DFT results

| Compound | Symmetry | Functional | Reflectance dip wavelength [nm] | dip reflectance [%] |
|---|---|---|---|---|
| Mg3AgBi | P2_1/m, #11 | r2SCAN | 700 | 60 |
| Ca4ZnGa2 | R-3m | r2SCAN | 610 | 44 |
| Sc2AuAlC | P4/mmm, #123 | r2SCAN | 450 | 43 |
| CaYPt4 | F-43m, #216 | r2SCAN | 660 | 51 |
| ScZrNiCu | F-43m, #216 | r2SCAN | 400 | 36 |
| Zr3PdZn2 | P4mm, #99 | r2SCAN | 660 | 52 |
| Zr3Ni6Zn2 | Im-3m | r2SCAN | 740 | 62 |
| TbAu2Si2 | I4/mmm, #139 | r2SCAN | 630 | 47 |
| RbRhAs | P4/nmm, #129 | r2SCAN+rVV10 | 680 | 21 |
| YAlSi | I4_1md, #109 | r2SCAN | 430 | 41 |
| Ba2Mg4GaSi3 | P-4m2, #115 | r2SCAN | 630 | 37 |
| Ba2Zn3Ga4Al | P-4m2 | r2SCAN | 720 | 51 |
| LiSn2SbTe4 | P2/m, #10 | r2SCAN+rVV10 | 400 | 55 |
| ScMgAu2Ga2 | P-3m1, #164 | r2SCAN | 530 | 46 |
| Y4Ru3 | I-43m, #217 | r2SCAN | 480 | 43 |
| Sc2Ni2Zn | Immm, #71 | r2SCAN | 450 | 49 |
| ScZrPd2 | Fm-3m | r2SCAN | 420 | 23 |
| ordered Zr0.5Ti0.5Rh2Zn | P4/mmm, #123 | r2SCAN | 540 | 36 |
| Mg4Al3 | P6/mmm, #191 | r2SCAN | 470 | 82 |
| HfPd2Au | P4/mmm, #123 | r2SCAN | 520 | 44 |
| ScCuAu4Zn2 | R-3m, #166 | r2SCAN | 480 | 52 |
| Ba2Pt6GaSi | R-3m | r2SCAN | 520 | 48 |
| Sr2Ag3InSb4 | P-4m2, #115 | r2SCAN+rVV10 | 660 | 39 |
| Sr2Pd3InSb4 | P-4m2, #115 | r2SCAN+rVV10 | 520 | 39 |
| Y2RhPt5 | Pbam, #55 | r2SCAN | 630 | 44 |
| Ba2Rh4InSn | P-3m1, #164 | r2SCAN | 530 | 43 |
| Zr3IrPt2Al3 | P-62m, #189 | r2SCAN | 400 | 40 |
| Ti6NbMo2 | P-3m1 | r2SCAN | 400 | 52 |
| Ti4Ru3Cu | Pmmm | r2SCAN | 660 | 52 |
| Mg3Ir3Zn2B | P-62m | r2SCAN | 740 | 44 |
| NaAg3Cl6 | Cmmm | r2SCAN+rVV10 | 700 | 7 |
| YCu4Al8 | I4/mmm, #139 | r2SCAN | 660 | 63 |